DFT results

We ran vdW-DF2 on SiH2(NMe2)2 adsorbed on bare NiSi(010), in the setting Pnma, whose b is the shortest axis (coverage 0.89 per nm², intact) (remark: the thin slab distorts; the surface is metastable, as it has a lower form) and found that its shortest bond from adsorbate Si to surface Ni is 2.28 Å.
When SiH3SiHSiH3 adsorbed on Ni-terminated δ-Ni2Si(100) (axes b < a < c) is calculated with rev-vdW-DF2 (remark: a bond is so stretched that an adsorbate may be little more than its pieces; some starts fell apart, so it may be short-lived), the shortest bond from adsorbate Si to surface Ni is 2.28 Å, the shortest bond from adsorbate H to surface Ni is 1.54 Å, the shortest bond from adsorbate Si to surface Si is 2.64 Å, the longest Si-H bond length within the adsorbate is 1.77 Å and the Si-Si bond length within the adsorbate is 2.50 Å.
We ran rev-vdW-DF2 on atomic Si adsorbate/Ni(111) system and found that its shortest bond from adsorbate Si to surface Ni is 2.21 Å.
When SiH3(NMe2) adsorbed on bare NiAl(110) (coverage 1.08 per nm², intact) is calculated with r2SCAN+rVV10, the shortest bond from adsorbate Si to surface Ni is 2.26 Å, the shortest bond from adsorbate N to surface Al is 2.13 Å, the shortest bond from adsorbate H to surface Ni is 1.54 Å, the largest change in Si-H bond length on adsorption is 0.264 Å, the largest change in Si-N bond length on adsorption is 0.109 Å and the largest change in C-N bond length on adsorption is 0.027 Å.